We ran rev-vdW-DF2 on Nb(N(CH3)2)5 on Si-terminated NbSi2(10-12) and found that its longest Nb–N bond in the adsorbed species is 2.08 Å and its longest C–N bond in the adsorbed species is 1.46 Å.